DFT results

At the DFT-r2SCAN level, Sm$_2$O$_2$Te (I4/mmm) shows a mass density of 7.49 g/cm³ and an energy above the convex hull of competing phases of -157 meV atom⁻¹.